First-principles data

| Formula | Space group | Theory | Remark | Electron effective mass [m_0] |
|---|---|---|---|---|
| monoclinic InGaAlSb$_3$ | Cc, no. 9 | PBEsol | - | 0.02 |
| MgCdZnSe3 | Cm | PBEsol | - | 0.12 |
| monoclinic BaNbSbO$_6$ | Cm, no. 8 | r²SCAN | doubtful | 3.42 |
| orthorhombic YBO$_2$S | Cmc2$_1$, no. 36 | r²SCAN | - | 2.30 |
| rhombohedral Mg$_2$Zn$_3$O$_5$ | R3m, no. 160 | PBEsol | - | 0.23 |
| monoclinic In$_3$Al$_3$P$_5$As | Cm, no. 8 | PBEsol | - | 0.26 |
| tetragonal CdZn$_4$SSe$_4$ | I-4m2, no. 119 | r2SCAN+rVV10 | - | 0.13 |
| triclinic BaB$_2$SiSe$_6$ | P1, no. 1 | PBEsol | doubtful | 0.45 |
| orthorhombic Sr$_3$ZnO$_4$ | Cmmm, no. 65 | r²SCAN | - | 0.33 |
| trigonal Mg$_2$Hg$_2$S$_3$Se | P3m1, no. 156 | r²SCAN | - | 0.12 |
| ZnPInS4 | Imma | r²SCAN | - | 0.26 |
| orthorhombic Ca$_3$PI$_3$ | Pmm2, no. 25 | r²SCAN | - | 0.71 |